DFT results

1. calcium at the Σ9 (114)[11̄0] symmetric tilt grain boundary in bcc molybdenum, one solute atom per 0.84 nm²: GGA-PBEsol (remark: only its sign in r2SCAN was checked against measurements) Rice-Wang change in work of separation per solute atom, solute at its most stable site on either fracture surface (negative if embrittling) -2.03 eV